Computed values

Mn2SSe (#166), substitutional antimony on the selenium site (SbSe), site fraction 1/7 | PBE (remark: doubtful: it includes the strain energy of another functional's geometry) | substitution energy 2.83 eV
Ba2ZrTiO6 (barium zirconium titanium oxide) (#225), substitutional rubidium on the barium site (RbBa), site fraction 1/8 | PET-MAD-S 1.6 (machine-learned potential) | substitution energy 3.80 eV
SnGe2Si2 (Cm), Al substituting for Si (site 3 of 4), 1 in 12 | LDA | substitution energy -0.14 eV
CuAl3 intermetallic (#123), substitutional indium on the aluminum site (InAl) (next to 12 Al), site fraction 1/24 | PBEsol | substitution energy 0.65 eV